Simulation summary

Ga4Sb3Bi (Amm2, orthorhombic) by GGA-PBE => mass per unit volume 5.755 g/cm³, mean nearest-neighbor separation 2.701 Å, unit-cell parameter a 4.437 Å, b lattice parameter 8.870 Å, unit-cell edge length c 12.51 Å, minimum nearest-neighbour distance for Bi 2.744 Å
BaAl2TiO6 (R32, rhombohedral) by SevenNet-l3i5 (machine-learned potential) (remark: without LO-TO splitting) => highest phonon wavenumber at q = 0 (without LO–TO splitting) 780 cm⁻¹
Co4HfNbSi4 (Cmmm, orthorhombic), +2.4% (010) biaxial strain by MACE-MPA-0 (machine-learned potential) => volume 13 Å³/atom
AlInN2 (Cm), -0.75% biaxial strain in the (001) plane by GGA-PBEsol (remark: without LO-TO splitting) => highest phonon wavenumber at q = 0 (without LO–TO splitting) 701 cm⁻¹